Q: What does rev-vdW-DF2 on r2SCAN+rVV10 geometries give for the reaction S-S + HBr → S-Br + H-S of one molecule with one S-S bond in GeS<sub>2</sub> glass (at one 2.06 Å bond picked as typical, with the attacked S bonded to 2 S, and the leaving S to 1 S and 1 Ge at an angle of 96° to the bond) (remark: not checked against measurements; a learned potential made the glass)?
A: The energy of the molecule beside the bond before it reacts (relative to the free gas and the empty glass) is -0.08 eV.

Q: What does rev-vdW-DF2 on r2SCAN+rVV10 geometries give for the reaction Si-C + HBr → Si-Br + H-C of one molecule with one Si-C bond in hydrogenated amorphous silicon-carbon alloy (a-SiC:H) with 42 at.% H (model composition Si<sub>40</sub>C<sub>44</sub>H<sub>60</sub>) (reacting bond 1.88 Å long, chosen for a low transition-state energy, attacked atom Si bonded to 3 C and 1 Si, leaving atom C bonded to 2 H and 2 Si, angles 111°, 111° and 112° to the bond) (remark: not checked against measurements; the glass is a bond-switching model)?
A: The energy of the molecule beside the bond before it reacts (relative to the free gas and the empty glass) is -0.27 eV.

Q: What does r2SCAN on r2SCAN+rVV10 geometries give for the reaction Si-N + CH3OH → Si-OCH3 + H-N of one molecule with one Si-N bond in a-SiOCN containing 11 at.% H (Si<sub>40</sub>O<sub>40</sub>N<sub>18</sub>C<sub>10</sub>H<sub>14</sub> cell) (one representative bond, length 1.74 Å, reacting Si center with 2 O and 2 N neighbors, departing N with 3 Si at 107° and 124° relative to the bond) (remark: not checked against measurements; the glass is a bond-switching model)?
A: The energy of the molecule beside the bond before it reacts (relative to the free gas and the empty glass) is -0.41 eV.